Calculated properties

amorphous InGaZnO4 with an unpassivated surface, etch step *In + *OH + HF(g) → *In-F + H2O(g) (HF turning OH into H2O, with its F going to In; once the site has reacted with 1 HF), 1.16 nm² supercell by RPBE//r²SCAN+rVV10 (remark: not checked against measurements; a higher saddle may lie on the way; one patch of a glass that a learned potential made) -> effective activation energy E_a,eff (largest uphill climb from any state to a later one, desorption included) 0.27 eV
hydroxylated monoclinic HfO2 (001) facet with 7.6 μ-OH groups per nm², C atom (bonded to 3 H and C) of intact adsorbed EtOH, adsorption density 0.95 nm⁻² by r²SCAN on r²SCAN+rVV10 geometries -> atoms-in-molecules (AIM) charge on C in the ground state 0.04 e, QTAIM charge of C in the presence of the core hole, including the hole's charge -1.12 e, screening electrons gained by the adsorbate with the core hole (Bader count, which overstates charge transfer) 0.08
amorphous GeO2, one H2O molecule, at one cell's lowest site, centred 2.4 Å from the nearest atom of the undisturbed glass, closest contact H to O 1.77 Å by rev-vdW-DF2 on r²SCAN+rVV10 geometries (remark: not checked against measurements; a learned potential made the glass) -> solution energy E_sol (gas-phase reference, negative = bound) -0.81 eV
protonolysis reaction YCl3 + (CH3)3CNH2 → Y((CH3)3CNH)Cl2 + HCl in the gas phase by ωB97X-D3(BJ) -> molar reaction entropy Δ_rS at T = 298 K and p = 1 bar -13.1 J/(mol K), vibrational zero-point term in Δ_rH -14.3 kJ mol⁻¹
amorphous Ga-Zn-O with Ga:Zn = 2:1, O atom (neighbours Ga at 1.90 Å (which has 4 O), Ga at 1.91 Å (4 O), Ga at 1.92 Å (4 O)), defect-free, melt-quenched sample 7, broadened by 1 eV, energy scale aligned to the experimental peak of ZnO by r²SCAN with a full core hole (remark: not checked against measurements; a learned potential made the glass) -> O K-edge peak absorption cross section (single peak) 1.69 Mb
the first intermediate in the aqueous cleavage of the Sn-O bond of Sn(OH)3-OSn(OH)3 (a cluster model of SnO2) by H3PO4, 1 further explicit water, etchant at 1 mol/L, a path on which the metal first binds the new group; at this point: with the bond whole and a new group other than water on the metal by B3LYP-D4/C-PCM -> Sn(central)–O(leaving) bond length 1.973 Å
amorphous SiO2 with 4.1 OH/nm², band of the Si-O stretch of OH bonded to Si (the lower in wavenumber of 2 such; 2 modes per cell) at the reacting site after the step O-H* + SiMe3(OMe) → O-SiMe2(OMe)* + CH4, 1.5 nm² surface cell by rev-vdW-DF2 (remark: such values missed their lab check in r2SCAN+rVV10; one small patch, and a learned potential made the glass; the product may have lower forms) -> intensity-weighted average harmonic wavenumber 924 cm^-1
galena (PbS), O interstitial by HSE06 (remark: a further charge may be stable; a lower state may be missing; this method missed its lab check) -> highest stable charge state 0.00 e, lower end of the stable charge-state range -2 e
otherwise H-covered diamond(001)-2×1, reaction Cl* → Cl(g) (desorption of a radical) at a surface C atom, H on an adjacent C, 1.01 nm² surface cell by HSE06-D3(BJ)//r²SCAN+rVV10 (remark: not checked against measurements) -> E_des 4.01 eV
reaction [ScF3(H2O)3](aq) ⇌ [ScF3(OH)(H2O)2]⁻(aq) + H⁺(aq) by ωB97M-V/SMD//B3LYP-D4 with 12 explicit outer waters (remark: this method missed its lab check; the method's mean absolute error on like measurements is 1.6 log units) -> negative base-10 logarithm of the acid dissociation constant at 25 °C 7.1, standard Gibbs free energy change for the reaction at 25 °C 40.5 kJ mol⁻¹
amorphous In-Ga-O with In:Ga = 1:2, O atom (bonded to 1 In and 2 Ga; to 1 In and 3 Ga without the defect; 2.74 Å from the defect) at interstitial H (charge +1; as a hydroxyl; nearest metals Ga at 2.5 Å, In at 2.6 Å, Ga at 2.6 Å, In at 2.7 Å and In at 2.9 Å) by r2SCAN (remark: not checked against measurements; a learned potential made the glass; without the cell's charged background, about 0.2 eV higher per unit of positive charge; with the core hole its sign may differ) -> initial-state oxygen 1s core-electron binding energy minus its mean value in the film without defects -0.14 eV, ΔE_B(O 1s, initial state) with respect to the same site in the defect-free cell -0.05 eV
W [Pm-3n, cubic], Fe on a lattice site, most favorable crystallographically distinct site by optB86b-vdW on r²SCAN geometries (remark: not checked against measurements) -> heat of solution of Fe from bulk iron 0.38 eV
rock-salt PbSe [Fm-3m], Na on Pb's site, with the pure elements as reservoirs by HSE06 (remark: not checked against measurements) -> midgap formation energy -1.12 eV, favoured charge state with the Fermi energy at the middle of the band gap -1 e, charge-state -1 formation energy (E_F at the VB maximum) -0.76 eV
S diffusion along the coincidence interface of Mo(001) with TiN(001), 8:9 supercell match, relative rotation 45°, with the strain (-0.7% and -0.7%) applied to TiN by RPBE (remark: the same calculation in r2SCAN missed its lab check; an idealized interface) -> E_a along [010], with any defect formation energy included 1.77 eV, E_a along [-100], with any defect formation energy included 1.77 eV, minimum activation energy over directions, referenced to bulk diffusion -0.97 eV, ΔQ + E_seg for the direction of lowest activation energy, with ΔQ = Q_gb − Q_bulk -3.43 eV
bimolecular gas-phase exchange ReCl5 + Zn(C2H5)2 → Re(C2H5)Cl4 + Zn(C2H5)Cl by transition-state theory with Eckart tunneling on PBE0-D3(BJ)//ωB97X-D3(BJ) (ωB97X-V for some structures) (remark: not checked against measurements; overstated, as the saddle lies below the reactants; strong spin-orbit coupling is left out) -> decadic logarithm of the reaction rate constant in cm³ per molecule per second at 100 °C in the high-pressure limit -13.1, decadic logarithm of the reaction rate constant in cm³ per molecule per second at 200 °C in the high-pressure limit -13.6, decadic logarithm of the reaction rate constant in cm³ per molecule per second at 300 °C in the high-pressure limit -13.9, decadic logarithm of the reaction rate constant in cm³ per molecule per second at 400 °C in the high-pressure limit -14.1
p(2×2) buckled-dimer reconstruction of clean Ge(100), band of the C-H stretch of CH3 bonded to N (the highest in wavenumber of 3 such; 3 modes per cell) at the reacting site after the step Hf(NMe2)4 → Hf(NMe2)3* + NMe2*, 1.3 nm² surface cell by PBEsol (remark: not checked against measurements; another conformer than in r2SCAN+rVV10; the product may have lower forms) -> IR intensity per cell with the field normal to the surface 47 km/mol
reaction Mo(C6H6)2* → Mo(cyclo[CCHCHCHCHCH])(C6H6)* + H* on Mo/N-terminated β-Mo2N(001) by harmonic transition-state theory on RPBE//rev-vdW-DF2 (remark: an adsorbate's ring lies on the surface, and has nearly left its metal) -> lg(k_rev/s⁻¹) at 300 °C, site-normalised, unit coverages -6.0
Si, Au on a lattice site next to the Cr interstitial, charge +1, spin 1, about C3v symmetry, nucleus: Si with 4 Si at 2.36 Å, 6.1 Å from the atom with the most spin, mean of 6 alike by DD-PBE0 on HSE06 geometries (remark: may be spin-contaminated) -> site spin magnetisation (Voronoi-cell integration) -0.022 electrons
non-crystalline In2O3, reaction In-O + NH3 → In-NH2 + H-O of one molecule with one In-O bond, at one 2.1 Å bond picked for a low transition state, with the attacked In bonded to 5 O, and the leaving O to 4 In at angles of 109°, 122° and 123° to the bond, in the product by r²SCAN+rVV10 (remark: a learned potential made the glass; other bonds change too) -> Bader charge on In at the site of attack 1.89 e, QTAIM charge of the leaving O atom -1.33 e, QTAIM charge of the molecule's N atom -1.45 e, AIM charge on the hydrogen atom being transferred 0.62 e
prereaction complex for the ligand exchange GeH(CH3)3(g) + Al(CH3)3(g) → Ge(CH3)4(g) + AlH(CH3)2(g), singlet spin state by ωB97X-D3(BJ) -> length of the Ge–H bond that is cleaved in the reaction 1.57 Å, Ge-H Mayer bond order (bond broken by the reaction) 0.73, length of the Al–C bond that is cleaved in the reaction 1.97 Å, Al-C Mayer bond order (bond broken by the reaction) 1.03, Ge-C bond distance (bond that forms during the reaction) 3.62 Å, Mayer bond order of the new Ge–C bond made by the reaction 0.00
β-ZrF4(100) plus one ZrF4 formula unit, reaction Zr* + 4 F* + 2 Htfac(g) → ZrF2(tfac)2(g) + 2 HF(g) (tfac = trifluoroacetylacetonate) at the added Zr atom (originally bonded to 6 F), 1.54 nm² supercell by HSE06-D3(BJ)//r²SCAN+rVV10 (remark: r2SCAN+rVV10 missed its lab check on which materials etch) -> overall ΔE per removed atom 1.27 eV
bare TiN(100), N atom (in C12H29N3Ta; bonded to C and Ta, and to Ti of the surface) of the adsorbed product of the step Ta(NtBu)(NEt2)3 → Ta(NtBu)(NEt2)2* + NEt2*, coverage 0.86 per nm² by r²SCAN+rVV10 (remark: the product may have lower forms) -> bonded N–C distance 1.47 Å, bonded N–Ta distance 1.88 Å, adsorbate–surface N–Ti bond length 2.30 Å, Δz above the uppermost heavy atom of the adsorbate-free surface 2.3 Å
Al(CH3)3* → Al(CH3)2* + CH3* over IrAl(110) terminated by Al and Ir, PF3 precoverage 2.9 nm⁻², supercell area of 1.02 nm² by rev-vdW-DF2 (remark: this method puts whole depositions too far uphill; a bond is so stretched that an adsorbate may be little more than its pieces; an adsorbed state may be short-lived) -> Δ_rE for separately adsorbed species -0.62 eV
amorphous Ga-Zn-O with Ga:Zn = 1:2, O atom (bonded to 2 Ga and 1 Zn at 1.84 to 2.00 Å), quenched sample no. 3, free of defects by LAK on r²SCAN geometries (remark: such values missed their lab check; a learned potential made the glass) -> oxygen-17 quadrupolar coupling C_Q 5.25 MHz